Simulation summary

Compound; System; Method; Remark; O 1s binding energy shift without final-state effects, relative to the O average in the defect-free film [eV]; Initial-state oxygen 1s core-electron binding energy minus that of the same atom without the defect [eV]
amorphous InGaZnO4 (cooled at 3 K/ps); "O atom (neighbours Zn at 1.98 Å (which has 4 O), In at 2.03 Å (4 O), In at 2.13 Å (6 O); 2.42 Å from the defect) at an O vacancy (charge +2; the missing O was bonded to 1 In, 1 Ga and 2 Zn; nearest metals Zn at 2.1 Å, Zn at 2.3 Å, In at 2.5 Å, Zn at 3.0 Å and Ga at 3.1 Å)"; r2SCAN; "not checked against measurements; a learned potential made the glass; includes a lasting rearrangement of the glass; without the cell's charged background, about 0.2 eV higher per unit of positive charge; with the core hole its sign may differ"; 0.67; 1.15